First-principles data

## Ti₄WN₅ (Fmmm)
GGA-PBEsol results
volume per atom: 9 Å^3/atom

## TaMo₆ (R-3)
r²SCAN+SOC results
D(E) averaged from about 0.4 eV below to about 0.4 eV above E_F: 0.508 states/eV per atom

## Ba₂Ga₃Sn₅ (P-4m2), point defect V_Sn⁰ (site 3 of 4), supercell size: 30 atoms
GGA-PBEsol results
D(E) averaged from about 0.4 eV below to about 0.4 eV above E_F: 0.448 states/eV per atom

## TaSn₄S₇Se₃ (P3m1)
r²SCAN-L results
D(E) averaged from about 0.4 eV below to about 0.4 eV above E_F: 0.183 states/eV per atom

## V₆Fe₇ (R-3m)
r²SCAN results
remark: doubtful
heat of formation: 0.0 eV/atom

## LiPbBr₃ (P2₁/m), point defect Zn_Li, substitution level 1/6
HSE results
calculated largest energy gap near the Fermi level: 3.819 eV
calculated energy gap between occupied and unoccupied states: 0.000 eV

## AuAg₄In₇ (Amm2), point defect Au_In⁰ (10-fold site), 24-atom cell, μ_i = μ_i(pure element)
r²SCAN+rVV10 results
remark: doubtful: it includes the strain energy of another functional's geometry
formation enthalpy: 0.0 eV

## (010) Ag₂CdSiS₃Se surface (Cm), 7.8 Å slab
HISS+SOC results
electron affinity: 4.0 eV

## Hf3RhCo2 (P4/mmm), (110) surface, 8.9 Å film
HSE results
remark: doubtful
work function: 4.1 eV

## Ca₂MgAsSb (Cmc2₁)
AK13 results
calculated E_g: 1.9 eV

## NiAg11Sn4 (Pmm2), Bi substituting for Sn (site 1 of 4), 1 in 8
SOGGA results
remark: doubtful: it includes the strain energy of another functional's geometry
substitution energy: 0.6 eV

## TiCu2Al (Fm-3m), (110) surface, 4.2 Å film
HSE results
D(E) averaged from about 0.2 eV below to about 0.2 eV above E_F: 0.649 states/eV per atom